Q: What does r2SCAN meta-GGA give for NiMoN₂ (No. 194)?
A: The G-modulus is 155 GPa and the tensile modulus is 394 GPa.

Q: What does r2SCAN+U give for CuMo₂O₇ (No. 13)?
A: The G-modulus is 18 GPa and the tensile modulus is 46 GPa.

Task: estimate the r2SCAN meta-GGA result for CuZn (No. 198).
Answer: G-modulus 7 GPa and tensile modulus 20 GPa
When CuZn (Pm-3m) is measured, the shear modulus is 36.9 GPa (298 K, Hill average of single-crystal elastic constants, ultrasonic). When CuZn (bcc) is measured, the Young's modulus is 98.067 GPa (polycrystal).

Task: estimate the r2SCAN meta-GGA result for ScTi2N3 (P-3m1).
Answer: G-modulus 190 GPa and tensile modulus 461 GPa

Task: estimate the r2SCAN meta-GGA result for RaAu₂SnS₄ (No. 23).
Answer: G-modulus 11 GPa and tensile modulus 29 GPa

Q: What does r2SCAN+U give for Ca₂V₂O₇ (calcium pyrovanadate) (No. 2)?
A: The G-modulus is 25.4 GPa and the tensile modulus is 64.8 GPa.

Q: What does r2SCAN meta-GGA give for Ba₃IrN₃ (No. 176)?
A: The G-modulus is 30 GPa and the tensile modulus is 77 GPa.

Q: What does r2SCAN meta-GGA give for LiNi₃ (No. 221)?
A: The G-modulus is 61 GPa and the tensile modulus is 160 GPa.